Calculated properties

formula & symmetry & system & method & remark & result \\
\hline
monoclinic Ba$_{2}$Zn$_{2}$Al & #12 & - & MACE-MPA-0 (machine-learned potential) & - & polycrystalline shear modulus in the Voigt-Reuss-Hill approximation 6.78 GPa; VRH Young's modulus 18.28 GPa; polycrystalline Poisson's ratio ν (Hill average) 0.349; polycrystalline longitudinal sound velocity 2.478 km s⁻¹; v$_{t}$ (polycrystal) 1.194 km s⁻¹; θ$_{D}$^el 128.3 K \\
monoclinic CaLa$_{2}$HfO$_{6}$ & #14 & - & HSE06 & - & calculated largest gap near E$_{F}$ 6.406 eV; calculated occupied-unoccupied gap 6.406 eV \\
monoclinic Cs$_{2}$Po$_{5}$ & #12 & (0 0 1) facet, 5.3 Å film & HSE06 & - & EA 2.49 eV \\
orthorhombic Ta$_{8}$In$_{2}$SnPbC$_{4}$ & #44 & - & BEEF-vdW & doubtful: it includes the strain energy of another functional's geometry & formation energy from the elements -0.29 eV per atom \\
Pt5Ge & C2/m & - & HSE06 & - & calculated band gap 0.00 eV \\
rhombohedral Mg$_{4}$Ag$_{3}$Ge & #166 & - & r²SCAN & - & lattice constant a 4.670 Å; unit-cell parameter c 23.18 Å \\
HfTi2N2 & Immm & (100) surface, 9.3 Å film & r²SCAN & - & surface energy per unit area 2.98 J/m² \\
rhombohedral HgBiAs & #160 & - & PET-OMAD-S (machine-learned potential) & - & V/N 27.3 Å3/atom \\
orthorhombic In$_{2}$AlSb$_{3}$ & #36 & - & MS0 & doubtful: it includes the strain energy of another functional's geometry & formation energy from the elements 0.01 eV per atom \\
hexagonal ScOsGe & #189 & (10$\bar{1}$0) facet, 18.0 Å film & r²SCAN & - & work function 4.10 eV \\
orthorhombic BeHgS$_{2}$ & #31 & - & PBEsol & - & V/N 18.8 Å3/atom \\
tetragonal MgAl$_{2}$O$_{4}$ & #141 & Ge$_{Mg}$, 1 in 4 & LDA & doubtful & calculated largest gap near E$_{F}$ 2.319 eV \\
monoclinic Bi$_{2}$InSbSTe$_{5}$ & #6 & - & r²SCAN+D3(BJ) & doubtful & conduction-band effective mass 0.18 m0 \\
Pd5Zn2Si & Pbam & (100) surface, 10.7 Å film & PBEsol & - & surface energy per unit area 1.60 J/m² \\
α-Sn & #227 & Na$_{Sn}$, 1 in 32 & HSE12s & - & DOS near E$_{F}$ (about ±0.4 eV) 0.201 states/eV per atom \\
triclinic Cs$_{3}$Ca$_{3}$SeI$_{8}$ & #1 & close pair & PET-OMat-S (machine-learned potential) & - & defect pairing energy (negative when pairing is favourable) -0.849 eV \\
rhombohedral Ba$_{2}$RuAlO$_{6}$ & #166 & neutral V$_{O}$ (site 2 of 2), 40-atom cell & r²SCAN & not the ground state & total spin magnetic moment of the cell 10 μB; maximum site-projected spin moment 1.635 μB \\
monoclinic ordered Mg$_{0.5}$Zn$_{0.5}$Se & #8 & neutral Mg$_{Zn}$ (site 2 of 3), 24-atom cell & r²SCAN+D3(BJ)-ATM & - & calculated largest gap near E$_{F}$ 2.614 eV; calculated occupied-unoccupied gap 2.614 eV \\
cubic MgYPdAu & #216 & (1 1 0) facet, 4.8 Å film & rMS-RPBEl & - & work function 3.00 eV \\
monoclinic Na$_{4}$FeO$_{3}$ & #9 & neutral Fe$_{i}$, 48-atom cell & TM & doubtful: the run may have ended in a false, metastable or unconverged electronic or spin state & total spin magnetic moment of the cell 22 μB \\
orthorhombic CoPTe & #29 & (1 0 0) facet, 11.6 Å film & mBEEF & - & EA 4.77 eV \\
trigonal Ti$_{3}$Fe$_{8}$Pt & #156 & neutral V$_{Ti}$ (next to 12 Fe, 3 Pt and 1 Ti), 36-atom cell, from the pure elements & SOGGA & doubtful: it includes the strain energy of another functional's geometry & energy of formation 4.68 eV \\
hexagonal InGa$_{4}$Bi & #191 & - & PBEsol & - & formation energy from the elements 0.08 eV per atom \\
trigonal Ti$_{2}$CoNi$_{2}$Si$_{4}$ & #164 & neutral V$_{Ni}$, 36-atom cell & r²SCAN & - & average outward displacement of the defect's nearest neighbors -0.058 Å; max. displacement of host atoms 0.266 Å \\